Calculated properties

Formula & Space group & Theory & Remark & ΔHf [eV atom⁻¹] \\
\hline
Zn₆S₅Te & Cm & vdW-DF2 & doubtful: it includes the strain energy of another functional's geometry & -0.81 \\